Calculated properties

With DD-PBE0 on HSE06 geometries, we obtain for Ga on Al's site next to a vacancy of O in θ-Al2O3 [C2/m] (charge -1, spin 1/2, on the Al site with 4 O at a mean 1.77 Å and the O site with 3 Al at a mean 1.79 Å, about C1 symmetry, nucleus: O with 3 Al at 1.75 to 1.86 Å, 3.37 Å from the atom with the most spin) an isotropic ¹⁷O hyperfine coupling a of -34.2 MHz, an axial ¹⁷O hyperfine coupling b (A∥ = a + 2b) of -2.40 MHz, a quadrupole coupling eQVzz/h of ¹⁷O of 4.10 MHz and a net spin on the atom (in its Voronoi cell) of 0.023 electrons.